[EAM (force field)] Ti7Cu3Al4 (P4mm): arithmetic mean of the Voigt and Reuss shear moduli = 26.90 GPa, VRH Young's modulus = 72.81 GPa, elastic stiffness c11 = 123.3 GPa, elastic stiffness c12 = 51.06 GPa, elastic stiffness c13 = 75.86 GPa, elastic stiffness c33 = 92.56 GPa
[Stillinger-Weber (force field)] Hg4TeSeS2 (Cm): arithmetic mean of the Voigt and Reuss shear moduli = 18.99 GPa, VRH Young's modulus = 51.16 GPa, Poisson's ratio (Hill) = 0.347, vL (polycrystal) = 3.180 km/s, transverse elastic wave velocity in the polycrystal = 1.540 km/s, θD from elastic constants = 170.1 K
[PET-MAD-S 1.6 (machine-learned potential)] In2AlPSb2 (I-4m2): arithmetic mean of the Voigt and Reuss shear moduli = 24.31 GPa, VRH Young's modulus = 62.97 GPa, elastic stiffness c11 = 87.95 GPa, elastic stiffness c12 = 24.31 GPa, elastic stiffness c13 = 40.94 GPa, elastic stiffness c33 = 73.03 GPa
[r²SCAN] B6N5P (Cm): arithmetic mean of the Voigt and Reuss shear moduli = 304.8 GPa, VRH Young's modulus = 692.4 GPa, Poisson's ratio (Hill) = 0.136, Vickers hardness (empirical model) = 46.02 GPa, vL (polycrystal) = 14.66 km/s
[SevenNet-0 (machine-learned potential)] CoAl2 (Cmmm) (remark: doubtful: it relaxed to a cell whose proportions differ from the given one's by over 8%): arithmetic mean of the Voigt and Reuss shear moduli = 31.74 GPa, VRH Young's modulus = 88.74 GPa, Poisson's ratio (Hill) = 0.398, vL (polycrystal) = 6.196 km/s, transverse elastic wave velocity in the polycrystal = 2.550 km/s, θD from elastic constants = 367.2 K
[PET-OMat-S (machine-learned potential)] YPtSn (F-43m): arithmetic mean of the Voigt and Reuss shear moduli = 14.99 GPa, VRH Young's modulus = 42.45 GPa, elastic stiffness c11 = 118.4 GPa, elastic stiffness c12 = 66.47 GPa, elastic stiffness c44 = 10.20 GPa, Poisson's ratio (Hill) = 0.416
[PET-OMAD-S (machine-learned potential)] MoWO5 (Amm2): arithmetic mean of the Voigt and Reuss shear moduli = 75.99 GPa, VRH Young's modulus = 205.2 GPa, frequency of the highest optical mode at Γ in the computed cell = 777.2 cm⁻¹, Poisson's ratio (Hill) = 0.350, vL (polycrystal) = 7.115 km/s, transverse elastic wave velocity in the polycrystal = 3.417 km/s
[GGA-PBEsol] Mg2AsI (R3m): arithmetic mean of the Voigt and Reuss shear moduli = 9.26 GPa, VRH Young's modulus = 24.63 GPa, elastic stiffness c11 = 56.72 GPa, elastic stiffness c12 = 31.65 GPa, elastic stiffness c13 = 9.61 GPa
[PET-OMat-S (machine-learned potential)] Cr2Pt2SnSb (R3m) (remark: not the ground state): arithmetic mean of the Voigt and Reuss shear moduli = 28.08 GPa, VRH Young's modulus = 77.85 GPa, elastic stiffness c11 = 155.1 GPa, elastic stiffness c12 = 96.00 GPa, elastic stiffness c13 = 91.25 GPa, elastic stiffness c33 = 161.0 GPa
[PET-OMAD-S (machine-learned potential)] In2AlP2As (P3m1): arithmetic mean of the Voigt and Reuss shear moduli = 30.56 GPa, VRH Young's modulus = 79.32 GPa, elastic stiffness c11 = 111.9 GPa, elastic stiffness c12 = 44.79 GPa, elastic stiffness c13 = 37.25 GPa, elastic stiffness c33 = 126.0 GPa
[PET-OMAD-S (machine-learned potential)] HfVN2 (P-6m2): arithmetic mean of the Voigt and Reuss shear moduli = 140.7 GPa, VRH Young's modulus = 360.7 GPa, elastic stiffness c11 = 488.7 GPa, elastic stiffness c12 = 172.2 GPa, elastic stiffness c13 = 159.2 GPa, elastic stiffness c33 = 523.0 GPa
[MACE-MPA-0 (machine-learned potential)] Pt4CuAl3 (P3m1): arithmetic mean of the Voigt and Reuss shear moduli = 48.84 GPa, VRH Young's modulus = 133.5 GPa, elastic stiffness c11 = 198.7 GPa, elastic stiffness c12 = 131.8 GPa, elastic stiffness c13 = 140.6 GPa, elastic stiffness c33 = 317.0 GPa
[PBEsol+D3] ordered GaTe0.5Se0.5 (P-6m2): arithmetic mean of the Voigt and Reuss shear moduli = 19.41 GPa, VRH Young's modulus = 48.98 GPa, elastic stiffness c11 = 81.05 GPa, elastic stiffness c12 = 22.47 GPa, elastic stiffness c13 = 18.48 GPa, elastic stiffness c33 = 42.79 GPa
[PET-OMAD-S (machine-learned potential)] ordered Hf0.5Ti0.5Ge (Pmma): arithmetic mean of the Voigt and Reuss shear moduli = 46.63 GPa, VRH Young's modulus = 124.1 GPa
[SevenNet-l3i5 (machine-learned potential)] ordered PdNiGe0.5Si1.5 (Pm): arithmetic mean of the Voigt and Reuss shear moduli = 31.19 GPa, VRH Young's modulus = 87.51 GPa
[GFN1-xTB (tight binding)] Sn5Ge7 (P3): arithmetic mean of the Voigt and Reuss shear moduli = 24.57 GPa, VRH Young's modulus = 65.49 GPa, elastic stiffness c11 = 98.57 GPa, elastic stiffness c12 = 51.51 GPa, elastic stiffness c13 = 41.64 GPa, elastic stiffness c33 = 121.2 GPa